Computed values

A sheet of ScSbSe2Te was studied in LDA (remark: doubtful), where its valence band maximum below the vacuum level equals 4.8 eV.
Within PBE+rVV10L, a sheet of Bi2Te2Se (-0.75% biaxial strain in its plane) is found to have a valence band maximum below the vacuum level of 5.4 eV.
A 2D sheet of Hf3ZrSe8 (uniaxial Δa/a0 = +1.5%, with a the shortest lattice vector) was studied in r2SCAN, where its valence band maximum below the vacuum level equals 5.9 eV.
A 2D sheet of MgP2SnS6 (in-plane εxx = εyy = -0.8%) was studied in PBEsol, where its valence band maximum below the vacuum level equals 5.6 eV.